Simulation summary

Q: What does HSE12s give for fct iron platinum (uniaxially strained by +3% along [100]) (remark: without LO-TO splitting)?
A: The highest-frequency Γ mode without LO–TO splitting is 212 cm-1.